Computed values

r2SCAN+rVV10 run on bilayer of GaSe-type Ga2SeTe (Se-Ga-Ga-Te from the bottom) on SnSe2 with its upper layer shifted 7/12 of the cell's long diagonal from AbC CbbC stacking, labels start at the bottom plane, anions in upper case, common lattice imposed by strain, AbC AccA falls at 1/3 (remark: not checked against measurements) finished: energy relative to AbC AccA stacking = 11.55 meV per unit cell, interlayer distance between facing atomic planes = 3.263 Å, dipole potential step (upper vacuum relative to lower vacuum) = 381.7 mV
rev-vdW-DF2 run on bilayer of GaSe-type Ga2SSe (S-Ga-Ga-Se from the bottom) on ZrS2 midway between AbC AccA and AbC BaaB stacking, site letters run upward, cations lowercase and anions uppercase, layers constrained to equal in-plane lattice constants (remark: not checked against measurements; sensitive to the choice of valence shells) finished: energy relative to AbC AccA stacking = 18.66 meV per unit cell, interlayer distance between facing atomic planes = 3.139 Å
DFT (LDA) run on bilayer of GaSe-type GaInS2 (S-Ga-In-S from the bottom) on SnS2 in AbC BaaB stacking, site letters run upward, cations lowercase and anions uppercase, layers constrained to equal in-plane lattice constants (remark: not checked against measurements) finished: energy relative to AbC AccA stacking = 4.65 meV per unit cell, interlayer distance between facing atomic planes = 2.874 Å, dipole potential step (upper vacuum relative to lower vacuum) = -395.8 mV, in-plane rigid-layer mode frequency = 18.7 cm⁻¹, rigid-layer breathing mode frequency = 30.1 cm⁻¹